First-principles data

Crystal  Space group  Case  Functional  Remark  Result  experiment
Zr$_3$FeCu(1 1 0) surface  C2/m, no. 12  9.1 Å thin film  r2SCAN meta-GGA  -  DOS within ~0.2 eV of E$_F$ 0.944 states/eV per atom  -
La$_3$CrAl$_3$Ge$_2$(10$\bar{1}$0) surface  P$\bar{6}$2m, no. 189  18.6 Å thin film  rMS-RPBEl  -  DOS within ~0.2 eV of E$_F$ 0.364 states/eV per atom; spin polarization around the Fermi energy -13.14 %; largest local magnetic moment (spin contribution) 3.421 μ_B  -
AuBi2Sb  R-3m  (10-10) surface, 11.2 Å film  DFT-LDA  -  DOS within ~0.2 eV of E$_F$ 0.499 states/eV per atom  -
ScAuAg(1 1 0) surface  P4/mmm, no. 123  7.4 Å thin film  r²SCAN+SOC  -  DOS within ~0.2 eV of E$_F$ 0.653 states/eV per atom  -
Zr$_4$CSb$_2$As(11$\bar{2}$0) surface  P$\bar{3}$m1, no. 164  9.0 Å thin film  HSE12s  -  DOS within ~0.2 eV of E$_F$ 0.368 states/eV per atom  -
Zr$_2$TaGe$_6$(0 0 1) surface  C222, no. 21  13.9 Å thin film  r²SCAN+rVV10  -  DOS within ~0.2 eV of E$_F$ 0.444 states/eV per atom  -
Pd$_2$AuCu$_2$  -  film, in (001) orientation,, ~9 Å thick ({110} of the parent tetragonal lattice), outermost Pd replaced by Pt  r2SCAN meta-GGA  -  DOS within ~0.2 eV of E$_F$ 0.635 states/eV per atom  -
SrLa$_4$Pt$_4$(1 0 0) surface  I4/m, no. 87  19.1 Å thin film  r²SCAN+D3(BJ)  -  DOS within ~0.2 eV of E$_F$ 0.622 states/eV per atom  -
CaCu$_2$Si(10$\bar{1}$0) surface  R$\bar{3}$m, no. 166  7.1 Å thin film  HSE06 hybrid DFT  -  DOS within ~0.2 eV of E$_F$ 0.179 states/eV per atom  -
ScZr$_4$N$_5$(1 1 0) surface  I4/m, no. 87  15.2 Å thin film  GGA-PBEsol  -  DOS within ~0.2 eV of E$_F$ 0.299 states/eV per atom  -
HfRuCoAl(1 1 0) surface  F$\bar{4}$3m, no. 216  8.6 Å thin film  GGA-PBEsol  -  DOS within ~0.2 eV of E$_F$ 0.570 states/eV per atom  -
Li  -  film, in (0001) orientation,, thickness ~15 Å, Mn replacing the outermost Li atoms  r2SCAN meta-GGA  -  DOS within ~0.2 eV of E$_F$ 0.572 states/eV per atom; spin polarization around the Fermi energy -26.06 %; largest local magnetic moment (spin contribution) 4.231 μ_B  -
TaCo$_2$Al(1 1 0) surface  Fm$\bar{3}$m, no. 225  8.3 Å thin film  DFT-LDA  -  DOS within ~0.2 eV of E$_F$ 0.922 states/eV per atom; largest local magnetic moment (spin contribution) 0.001 μ_B  -
MgPt$_2$Si$_2$  C2/m, no. 12  -  HISS  -  DOS within ~0.2 eV of E$_F$ 0.221 states/eV per atom  -
Hf$_2$RuSi$_2$(1 0 0) surface  P4/mbm, no. 127  12.5 Å thin film  HSE06 hybrid DFT  -  DOS within ~0.2 eV of E$_F$ 0.404 states/eV per atom  -
TiFe2Al  Fm-3m  (110) surface, 8.1 Å film  r2SCAN meta-GGA  doubtful  DOS within ~0.2 eV of E$_F$ 0.622 states/eV per atom; spin polarization around the Fermi energy -28.44 %; largest local magnetic moment (spin contribution) 2.481 μ_B  -
ZrAuGa(1 1 0) surface  Pnma, no. 62  3.4 Å thin film  GGA-PBEsol  -  DOS within ~0.2 eV of E$_F$ 0.766 states/eV per atom  -
Mg$_2$Ag$_2$In(1 0 0) surface  P4/mbm, no. 127  11.3 Å thin film  GGA-PBEsol  doubtful  DOS within ~0.2 eV of E$_F$ 0.334 states/eV per atom  -
V$_3$W$_2$Mo$_3$  Immm, no. 71  -  GGA-PBEsol  -  DOS within ~0.2 eV of E$_F$ 0.536 states/eV per atom  -
ordered ZrNi$_2$In$_{0.5}$Ga$_{0.5}$(10$\bar{1}$0) surface  P$\bar{3}$m1, no. 164  10.8 Å thin film  vdW-DF2  -  DOS within ~0.2 eV of E$_F$ 0.745 states/eV per atom  -
WRuO$_4$(1 0 0) surface  Cmmm, no. 65  6.8 Å thin film  GGA-PBEsol  -  DOS within ~0.2 eV of E$_F$ 0.680 states/eV per atom  -
CoPt  P4/nmm, no. 129  -  GGA-PBEsol  -  DOS within ~0.2 eV of E$_F$ 0.997 states/eV per atom; mean magnitude of the group velocity on the Fermi surface 3.767 10⁵ m/s; spin polarization around the Fermi energy -50.12 %; polycrystalline shear modulus in the Voigt-Reuss-Hill approximation 115.3 GPa; E$_{Hill}$ 300.9 GPa; second-order elastic constant C$_{11}$ 468.1 GPa  CoPt (phase not stated): Young's modulus 196.13 GPa (tempered after quenching, partly ordered)
Y$_3$AsS$_2$(1 0 0) surface  Immm, no. 71  7.9 Å thin film  GGA-PBEsol  -  DOS within ~0.2 eV of E$_F$ 0.464 states/eV per atom  -
BaMg$_2$Au(0 0 1) surface  Cmcm, no. 63  8.4 Å thin film  PBEsol+D3  -  DOS within ~0.2 eV of E$_F$ 0.622 states/eV per atom  -